Calculated properties

Compound & System & Theory & Remark & Result \\
\hline
parallel bilayer of WSe2 with its upper layer shifted 5/12 of the cell's long diagonal from AbA AbA stacking & at +4% biaxial strain, sites lettered from the bottom, anions in capitals, AbA BcB is at 1/3 & r2SCAN+rVV10 & not checked against measurements & stacking energy relative to AbA BcB 9.72 meV per unit cell; vdW gap d_vdW (atomic plane to atomic plane) 3.284 Å; change in electrostatic potential from the bottom vacuum to the top vacuum -39.1 mV \\
2L MoS2 (parallel, AbA/AbA) & at +2% biaxial strain, sites lettered from the bottom, anions in capitals & rev-vdW-DF2 & not checked against measurements; sensitive to the choice of valence shells & stacking energy relative to AbA BcB 77.06 meV per unit cell; vdW gap d_vdW (atomic plane to atomic plane) 3.635 Å \\